Simulation summary

crystal; space group; method; cell volume per atom [Å3/atom]
InGaSe; R-3m, No. 166; r2SCAN+rVV10; 25.9